First-principles data

Within DFT-PBEsol, Ag8Cu [C2/m] (under biaxial strain of +4.5% in the (100) plane) is found to have an atomic volume of 16.9 A^3/atom.
Na2Fe2OSe2 [I4/mmm] (moments alternating up-down-up-down) was studied in DFT-HSE06, where its net magnetization equals 0.00 Bohr magnetons per atom.